When Sn2Cu2Ag2Au3 [P3m1, trigonal] is calculated with PBE (remark: doubtful: it includes the strain energy of another functional's geometry), the formation energy from the elements is 0.06 eV atom⁻¹.
When Pb2SnTiO6 [P4mm] is calculated with PBEsol, the directional harmonic mean hole mass ⟨1/mh*⟩⁻¹ is 0.593 m_0, the Voigt–Reuss–Hill shear modulus is 54.45 GPa, the modulus of elasticity (Hill average) is 142.2 GPa, the C11 is 264.3 GPa and the C12 is 83.23 GPa.